Computed values

We ran AM05 on intermetallic Ta2WIr in Fm-3m, no. 225 and found that its lowest zone-center optical phonon frequency (negative if imaginary) is 141.3 cm⁻¹. We ran DFT (r2SCAN) on Ga6AsSb5 in P3m1 and found that its calculated bandgap is 0.00 eV.